| Compound | Space group | System | Theory | Remark | Result |
|---|---|---|---|---|---|
| w-AlN | - | aluminum antisite on the nitrogen site, charge-state-specific ground-state geometry | DFT (r2SCAN) | not checked against measurements | lowest eigenvalue of the elastic dipole tensor in charge state 0 (positive for lattice expansion) 24.3 eV; intermediate principal elastic dipole component, charge 0 (sign convention: positive = expansive) 24.3 eV; elastic dipole tensor, max. principal value (q = 0, > 0 for expansion) 30.6 eV |
| monoclinic HfO2 | P21/c | F on O's site next to F on O's site, in its lowest form at each charge | DD-r²SCAN | not checked against measurements | lowest eigenvalue of the elastic dipole tensor in charge state 0 (positive for lattice expansion) -9.5 eV; intermediate principal elastic dipole component, charge 0 (sign convention: positive = expansive) 0.5 eV; elastic dipole tensor, max. principal value (q = 0, > 0 for expansion) 2.2 eV |
| 3C-SiC | F-43m, No. 216 | substitutional boron impurity at the carbon site, charge-state-specific ground-state geometry | hybrid DFT (HSE06) | not checked against measurements | lowest eigenvalue of the elastic dipole tensor in charge state 0 (positive for lattice expansion) 1.8 eV; intermediate principal elastic dipole component, charge 0 (sign convention: positive = expansive) 9.6 eV; elastic dipole tensor, max. principal value (q = 0, > 0 for expansion) 9.6 eV |
| Si-I | - | scandium at an interstitial site, charge-state-specific ground-state geometry | DD-r²SCAN | - | lowest eigenvalue of the elastic dipole tensor in charge state +2, with the Fermi level at the VBM (positive for lattice expansion) 9.6 eV; intermediate principal double-force moment of the defect (elastic dipole, positive = expansive), charge +2, Fermi level at the top of the valence band 10.2 eV; elastic dipole tensor, max. principal value (q = +2, EF at VBM, > 0 for expansion) 10.2 eV |
| HfZrO₄ | Pc, No. 7 | hydrogen at an interstitial site complexed with a substitutional carbon impurity at the oxygen site, chemically ordered alloy, most stable configuration at every charge state | hybrid DFT (HSE06) | not checked against measurements | lowest eigenvalue of the elastic dipole tensor in charge state -3, with the Fermi level at the VBM (positive for lattice expansion) 5.4 eV; intermediate principal double-force moment of the defect (elastic dipole, positive = expansive), charge -3, Fermi level at the top of the valence band 18.2 eV; elastic dipole tensor, max. principal value (q = -3, EF at VBM, > 0 for expansion) 24.5 eV |
| alpha-Al₂O₃ | R-3c, No. 167 | substitutional magnesium impurity at the aluminum site complexed with a substitutional fluorine impurity at the oxygen site, charge-state-specific ground-state geometry | DD-r²SCAN | the pair may not be bound; not checked against measurements | lowest eigenvalue of the elastic dipole tensor in charge state -2, with the Fermi level at the VBM (positive for lattice expansion) 4.5 eV; intermediate principal double-force moment of the defect (elastic dipole, positive = expansive), charge -2, Fermi level at the top of the valence band 24.6 eV; elastic dipole tensor, max. principal value (q = -2, EF at VBM, > 0 for expansion) 28.6 eV |
| zinc-blende GaAs | F-43m | interstitial As, in its lowest form at each charge | DD-r²SCAN | - | lowest eigenvalue of the elastic dipole tensor in charge state +1, with the Fermi level at the VBM (positive for lattice expansion) 9.9 eV; intermediate principal double-force moment of the defect (elastic dipole, positive = expansive), charge +1, Fermi level at the top of the valence band 11.0 eV; elastic dipole tensor, max. principal value (q = +1, EF at VBM, > 0 for expansion) 22.1 eV |
| beta-Ga₂O₃ | - | oxygen vacancy complexed with a substitutional carbon impurity at the oxygen site, charge-state-specific ground-state geometry | DD-r²SCAN | not checked against measurements | lowest eigenvalue of the elastic dipole tensor in charge state +2, with the Fermi level at the VBM (positive for lattice expansion) -0.3 eV; intermediate principal double-force moment of the defect (elastic dipole, positive = expansive), charge +2, Fermi level at the top of the valence band 10.6 eV; elastic dipole tensor, max. principal value (q = +2, EF at VBM, > 0 for expansion) 15.0 eV |
| InGaZnO₄ | P2/m, No. 10 | oxygen interstitial complexed with a substitutional tungsten impurity at the indium site, ordered cation sublattice, most stable configuration taken separately for each charge state | DD-r²SCAN | not checked against measurements | lowest eigenvalue of the elastic dipole tensor in charge state +3, with the Fermi level at the VBM (positive for lattice expansion) -0.5 eV; intermediate principal double-force moment of the defect (elastic dipole, positive = expansive), charge +3, Fermi level at the top of the valence band 11.8 eV; elastic dipole tensor, max. principal value (q = +3, EF at VBM, > 0 for expansion) 28.9 eV |
| rutile GeO₂ | - | substitutional silver impurity at the germanium site, charge-state-specific ground-state geometry | DFT (r2SCAN) | not checked against measurements | lowest eigenvalue of the elastic dipole tensor in charge state +1, with the Fermi level at the VBM (positive for lattice expansion) 6.9 eV; intermediate principal double-force moment of the defect (elastic dipole, positive = expansive), charge +1, Fermi level at the top of the valence band 8.3 eV; elastic dipole tensor, max. principal value (q = +1, EF at VBM, > 0 for expansion) 13.6 eV |
| monoclinic ZrO₂ | - | substitutional carbon impurity at the oxygen site, charge-state-specific ground-state geometry | DFT (r2SCAN) | the supercell may bias an open shell's anisotropy; not checked against measurements | lowest eigenvalue of the elastic dipole tensor in charge state +3, with the Fermi level at the VBM (positive for lattice expansion) -6.9 eV; intermediate principal double-force moment of the defect (elastic dipole, positive = expansive), charge +3, Fermi level at the top of the valence band 0.5 eV; elastic dipole tensor, max. principal value (q = +3, EF at VBM, > 0 for expansion) 6.6 eV |
| wurtzite GaN | P6₃mc, No. 186 | hydrogen at an interstitial site complexed with a gallium vacancy, charge-state-specific ground-state geometry | DD-r²SCAN | not checked against measurements | lowest eigenvalue of the elastic dipole tensor in charge state -2, with the Fermi level at the VBM (positive for lattice expansion) 0.1 eV; intermediate principal double-force moment of the defect (elastic dipole, positive = expansive), charge -2, Fermi level at the top of the valence band 2.0 eV; elastic dipole tensor, max. principal value (q = -2, EF at VBM, > 0 for expansion) 6.9 eV |